Computed values

Formula  Space group  Method  Remark  Result  measured
Zn2Hf3Ta2O13  P-1  HSE06  -  ΔEf -2.9 eV per atom  -
Na2LiNbO4  P21  r²SCAN  -  G-modulus 17.4 GPa  -
HoSI  R-3m  PBE  4f moments left out  total magnetic moment per atom 0.0 μB per atom  -
LaNi4Si  Cmmm  r²SCAN  -  ρ 7.87 g cm⁻³; energy relative to the most stable decomposition products -15 meV/atom; cohesive energy of the solid 5.04 eV per atom; density of states at the Fermi level 0.64 per eV per atom  -
Mn3FeF10  P-1  PBE  -  total magnetic moment per atom 0.6 μB per atom  -
Eu(OH)2·H2O  Pmc2_1  r²SCAN  -  ΔEf -1.6 eV per atom  -
Ti4MoAl3  I4/mmm  r²SCAN  -  ΔEf -0.4 eV per atom  -
Co2MnO4  Imma  r2SCAN+U  -  ρ 5.42 g cm⁻³; energy relative to the most stable decomposition products 9 meV/atom  -
K2BaGe4  R3m  r²SCAN  -  volume 33 Å^3/atom  -
LaSeCl  P-62m  PBE  -  total magnetic moment per atom 0.0 μB per atom  -
1212-type TlBa2PrCu2O7  -  r²SCAN  -  spin polarisation of the current along its most favourable direction 0.0 %; largest altermagnetic band splitting 0.00 eV; average altermagnetic spin splitting 0.000 eV  -
Fe2RhCl6  Pnnm  r2SCAN+rVV10  -  ρ 3.99 g cm⁻³; energy relative to the most stable decomposition products 70 meV/atom; cohesive energy of the solid 3.59 eV per atom  -
KMgP  P63/mmc  LAK  -  ΔEf -0.7 eV per atom  -
thallium(I) arsenate  I-42m  r2SCANh  -  total magnetic moment per atom 0.0 μB per atom  -
KNaO  P4/nmm  r2SCAN+rVV10  -  ρ 2.72 g cm⁻³; energy relative to the most stable decomposition products -5 meV/atom; cohesive energy of the solid 2.94 eV per atom  -
Tl4PbSe3  I4/mcm  r²SCAN  -  volume 29 Å^3/atom  -
KNaSi2O5  P2_1  r²SCAN  -  ΔEf -2.7 eV per atom  -
NiCr(CN2)2  Pnnm  r2SCAN+rVV10  -  ΔEf -0.1 eV per atom  -
vanadium monoxide  Pm-3m  r2SCAN+U+rVV10  -  ΔEf -1.9 eV per atom  VO (NaCl type, Fm-3m): formation enthalpy = -431.79 kJ/mol (298.15 K, combustion calorimetry)
Li2MnF4  Pc  PBE  -  calculated VBM–CBM gap 3.0 eV  -
Gd2OsGe  Amm2  r²SCAN  -  maximum local magnetic moment 7.12 μ_B; saturation magnetisation μ_0M_s 0.02 T; abs((N_↑ − N_↓)/(N_↑ + N_↓)) at EF 4 %; min(E_non-FM) − EFM -6 meV per magnetic atom  -
TlPaF6  P2/m  HSE06  -  calculated smallest direct band-gap energy Eg,dir 4.48 eV  -
TmHf3Ni4  Pm  r²SCAN  -  ρ 11.82 g cm⁻³; energy relative to the most stable decomposition products 22 meV/atom; density of states at the Fermi level 0.59 per eV per atom  -
U2PN2  P-3m1  r²SCAN  -  ρ 10.76 g cm⁻³; cohesive energy of the solid 6.38 eV per atom; density of states at the Fermi level 0.54 per eV per atom  -